Computed values

NbC (Fm-3m), Ge migration by the vacancy mechanism, on C's site, paired with a vacancy of C by PBEsol on r²SCAN geometries (remark: not checked against measurements; the ideal crystal is unstable in this method; activation energies built on it missed their lab check) → 3D migration barrier 3.27 eV, maximum saddle-point energy of the dopant-moving jumps, with the lowest dopant–vacancy pair as zero 3.27 eV